First-principles data

clean Ru(0001), bis(cyclopentadienyl)cobalt adsorbed on a full inhibitor layer of bis(dimethylamino)dimethylsilane (bound by SiMe2(NMe2)2 → SiC6H17N2* + ½ H2; 1.9 per nm²), cell footprint 1.57 nm², gas pressure set to 10 Pa by transition-state theory on optB88-vdW//r2SCAN+rVV10 (remark: not checked against measurements; with estimated vibrations) → log10 θ_mol,eq (fractional, non-reactive) at 250 °C -5.1
clean Cu(100), bis(ethylcyclopentadienyl)ruthenium adsorbed on a full inhibitor layer of butanethiol (bound by BuSH → C4H9S* + ½ H2; 5.9 per nm²), less one molecule per cell,, cell footprint 1.01 nm², gas pressure set to 10 Pa by transition-state theory on optB88-vdW//r2SCAN+rVV10 (remark: not checked against measurements; crowded by its periodic images; the reference layer relaxed to a lower form; with estimated vibrations) → log10 θ_mol,eq (fractional, non-reactive) at 250 °C -6.0
amorphous SiO2 with 4.1×10¹⁴ OH/cm², bis(1-dimethylamino-2-propoxo)nickel adsorbed on a full inhibitor layer of (dimethylamino)trimethylsilane (bound by SiMe3(NMe2) + H* → SiC3H9* + C2H7N; 2.8 per nm²), less one molecule per cell,, simulation cell cross-section 1.45 nm² by r2SCAN+rVV10 (remark: not checked against measurements; one patch of a glass that a learned potential made; the slab has a lower form) → non-dissociative adsorption energy (negative if bound) -0.94 eV
amorphous HfO2 with 6.7 OH per nm², tetrakis(dimethylamido)hafnium adsorbed on a full inhibitor layer of butyltrihydroxysilane (bound by Si(nBu)(OH)3 + OH* → SiC4H11O3* + H2O; 4.2 per nm²), less one molecule per cell,, 1.19 nm² cell, gas at 10 Pa by transition-state theory on rev-vdW-DF2//r2SCAN+rVV10 (remark: not checked against measurements; one patch of a glass that a learned potential made; the reference layer relaxed to a lower form; with estimated vibrations) → log10 θ_mol,eq (fractional, non-reactive) at 250 °C -7.6
W(110) with a (2×1) array of threefold-coordinated O adatoms at a coverage of 0.5 ML, reaction MoO2Cl2 → MoO2Cl* + Cl* at a full inhibitor layer of (dimethylamino)trimethylsilane (bound by SiMe3(NMe2) → SiC3H9* + C2H6N*; 1.2 per nm²), less one molecule per cell,, simulation cell cross-section 1.70 nm² by optB88-vdW//r2SCAN+rVV10 (remark: not checked against measurements; from a constrained structure, not a true saddle) → ΔE‡ relative to the separated reactants -2.05 eV, inhibitor-induced shift in transition-state energy (inhibited minus uninhibited surface, each at its best site) -0.26 eV
pristine TiN(100), reaction Mo(MeCp)(CO)2(NO) → O* + C8H7MoNO2* (Mo(MeCp)(CO)2(NO) = dicarbonyl(methylcyclopentadienyl)(nitrosyl)molybdenum) at a full inhibitor layer of aniline (bound by aniline → C6H6N* + ½ H2; 4.5 per nm²), less one molecule per cell,, simulation cell cross-section 1.78 nm² by r2SCAN+rVV10 → Bader charge of the reacting N atom at the transition state -0.84 e, Bader charge of the reacting O atom at the transition state -0.90 e